Simulation summary

Tl3La4 in I4/mmm
functional: DFT-r2SCAN
remark: the magnetic order is undecided
total magnetic moment per atom: 0.30 μB/atom

Cu2GaAlSe4 in I-42m, temperature: 300
functional: Boltzmann equation in PET-MAD, on a structure that the potential relaxed and DFT didn't
κC/(κP + κC) at room temperature (phonon BTE, ML potential): 1.90 %
MLIP-BTE ratio of four-phonon to total scattering for heat-conducting modes at room temperature: 17.8 %
thermal-conductivity-weighted median phonon mean free path at room temperature from the BTE with a machine-learning interatomic potential: 136.5 nm
κ_lat (a axis, 300 K, MLIP-BTE): 7.03 W m-1 K-1
MLIP-BTE κl ∥ b at room temperature: 7.03 W m-1 K-1
lattice thermal conductivity along [001] at room temperature obtained by solving the BTE with MLIP force constants: 5.70 W m-1 K-1